Calculated properties

| Formula | Space group | Case | Functional | Result |
|---|---|---|---|---|
| Sc3Si2 | P4/mbm | Ni substituting for Si, 1 in 12 | PET-OMat-S (machine-learned potential) | ΔE_sub 0.91 eV |
| Ca2RuZn3 | R-3m | Eu atom occupying a Ca lattice site, 1 in 8 | PBEsol | DOS near E_F (about ±0.4 eV) 0.685 states/eV per atom; spin polarisation near the Fermi level 24.74 %; total magnetic moment per cell 7.034 Bohr magnetons; maximum site-projected spin moment 6.738 Bohr magnetons |